* C13H14N2O3S (P-1): r2SCAN+rVV10 shear modulus G 5.9 GPa, E 15.5 GPa, Poisson's ratio (μ) 0.32, density ρ 1.54 g cm⁻³, bulk modulus of elasticity 13.1 GPa, elastic anisotropy index Aᵁ 2.4
* La8CoNiRu2 (P2/m): DFT-r2SCAN absolute value of eQV_zz/h at the nickel nucleus 14.7 MHz, highest Ni NQR frequency 8.22 MHz, electric field gradient V_zz at Ru 3.11 ×10²¹ V/m², EFG asymmetry parameter η at the Ru site 0.14, absolute value of eQV_zz/h at the ruthenium nucleus 34.6 MHz, highest Ru NQR frequency 10.3 MHz
* Ga1 Mn2 Pd8 (Immm): DFT-r2SCAN total magnetic moment per atom 0.00 Bohr magnetons per atom
* Au3 Bi2 Fr1 K2 (R-3m): r2SCAN shifted to the HSE06 gap + SOC ordinary-ray index of refraction at a wavelength of 589 nm 4.11, RI at 589 nm (along c) 3.86